Computed values

| crystal | space group | system | theory | result | experimental value |
|---|---|---|---|---|---|
| AlGaSnI6 | R3 | - | rVV10 | volume 40.5 Å³/atom | - |
| rhombohedral SnPb<sub>3</sub>SSe<sub>3</sub> | R3m | - | PET-OMat-S (machine-learned potential) | elastic constant C44 37.54 GPa; Poisson's ratio (Hill average) 0.287; longitudinal speed of sound in a polycrystal 3.271 km/s; transverse speed of sound in a polycrystal 1.787 km/s; elastic Debye temperature 193.8 K | - |
| triclinic InGaSb<sub>2</sub>O<sub>8</sub> | P-1 | - | AM05 | hole mass (harmonic mean over directions) 1.474 m_e | - |
| trigonal In<sub>5</sub>AlAs<sub>2</sub>Sb<sub>4</sub> | P3m1 | - | MACE-MPA-0 (machine-learned potential) | formation energy -0.15 eV/atom | - |
| hexagonal NaCaAt<sub>3</sub> | P6<sub>3</sub>/mmc | 2 GPa | PET-MAD-S 1.6 (machine-learned potential) | volume 41.8 Å³/atom | - |
| Al7P2As2Sb3 | I-4m2 | - | PBEsol | electron effective mass 0.19 m_e | - |
| tetragonal PtSi (platinum monosilicide) | P4/nmm | - | OFR2 | calculated band gap 0.00 eV | PtSi (B31, Pnma): band gap = 0 eV (a metal, no gap) |
| Sc2Cu3RhSi4 | C222 | - | HSE06 | volume 14.9 Å³/atom | - |